Crystal	Space group	Method	Mean atomic volume [Å³/atom]
tetragonal Al4PtSi	P4/mmm	SCAN+rVV10	17.1
tetragonal TiNbN	P4/nmm	HSE06	12.8
monoclinic SbSeCl	C2/m	BEEF-vdW	31.3
monoclinic BiAl3Sb2O6	C2/m	r2SCAN	13.1
monoclinic Sn3S2I2	C2/m	PET-MAD-S 1.6 (machine-learned potential)	34.3
tetragonal Os2YSi2	I4/mmm	MACE-MPA-0 (machine-learned potential)	17.1
monoclinic ordered Hf2Zr0.5Ti0.5N2	P2/m	SevenNet-0 (machine-learned potential)	13.6
MAX-phase V2CGa	-	SevenNet-l3i5 (machine-learned potential)	12.0